Calculated properties

HSE predicts that the (110) surface of ScInN₂ [P4/mmm] (film 9.1 angstroms in thickness) has an electron affinity (EA) of 3.30 eV. GGA-PBE gives substitutional nitrogen on the carbon site in TaVC [P3m1] (1/9 substitution) a substitution energy E_sub of -1.14 eV. GGA-PBE predicts that a (100) film of Ga2O3 (about 12 Å thick, with In for the outermost Ga) has a calculated smallest valence-to-conduction band gap at the same k-point of 2.067 eV. GGA-PBEsol predicts that the (110) surface of D03 Fe3Ga [Fm-3m] (6.0 Å film) has a specific surface energy of 2.27 J/m^2.